A C atom (bonded to 2 H and 2 C) of intact adsorbed (3-aminopropyl)triethoxysilane on dried non-crystalline SiO₂ with strained, surface-exposed Si and free OH at an areal density of 1.4 nm⁻² (0.69 nm⁻² coverage) was studied in HSE06 ΔSCF on r2SCAN+rVV10 geometries (remark: not checked against measurements; one small patch, and a learned potential made the glass; the surface is metastable, as it has a lower form), where its core-level C 1s binding-energy shift (relative to C bonded to 2 H and 2 C in gaseous APTES) equals 0.87 eV.
A C atom (in a molecule with no bond to the surface; bonded to 3 C and Pt) of intact adsorbed Pt(MeCp)Me3 on amorphous Al₂O₃ surface with OH at an areal density of 7.2 nm⁻² (0.90 nm⁻² coverage) was studied in HSE06 ΔSCF on r2SCAN+rVV10 geometries (remark: not checked against measurements; one small patch, and a learned potential made the glass; the surface is metastable, as it has a lower form), where its core-level C 1s binding-energy shift (relative to C bonded to 3 C and Pt in gaseous Pt(MeCp)Me3) equals -0.75 eV.
Within HSE06 ΔSCF on r2SCAN+rVV10 geometries, a C atom (in C6H19N3OTa; bonded to 3 H and N; one of 6 alike) of the adsorbed product of the step O-Ta(NMe2)4* + H2O → O-Ta(NMe2)3(OH)* + HNMe2 (earlier: Ta(NMe2)5 binds at O-H and loses NMe2 as HNMe2) on surface-hydroxylated m-HfO₂(-111) (2.3 OH_t and 2.3 OH_br per nm²) (0.76 nm⁻² coverage) (remark: not checked against measurements; the product may have lower forms) is found to have a C 1s XPS binding-energy shift relative to C bonded to 3 H and N in gas-phase pentakis(dimethylamino)tantalum of -0.16 eV.